Simulation summary

crystal & symmetry & system & theory & result \\
\hline
monoclinic MgCd$_2$STe$_2$(010) & Cm, no. 8 & 6.6 Å thick film & HISS+SOC & calculated direct gap E$_g$,dir 2.975 eV \\
trigonal Fe$_2$Ga$_3$(0001) & P$\bar{3}$m1, no. 164 & 19.5 Å thick film & DFT-r2SCAN & average nearest-neighbor distance ⟨d$_{NN}$⟩ 2.427 Å; slab thickness d between the centres of the outermost atoms 18.82 Å; min. internuclear distance 2.379 Å \\